Computed values

Tl2HgNpBr6 (R3, rhombohedral) by r2SCAN+rVV10 => sizes of spin moments (with spin-orbit coupling, Np) 2.82 μB, net spin moment (with spin-orbit coupling) 2.88 μB per formula unit
Fe3Co4Ir (P4/mmm, tetragonal) by r²SCAN => sizes of spin moments (with spin-orbit coupling, Co) 2.01 μB, sizes of spin moments (with spin-orbit coupling, Ir) 0.85 μB, net spin moment (with spin-orbit coupling) 17.34 μB per formula unit
RbCmPo2 (R-3m, rhombohedral) by r2SCAN+rVV10 => sizes of spin moments (with spin-orbit coupling, Cm) 6.73 μB
AgPuI4 (P2/m, monoclinic) by r2SCAN+rVV10 => sizes of spin moments (with spin-orbit coupling, Pu) 4.74 μB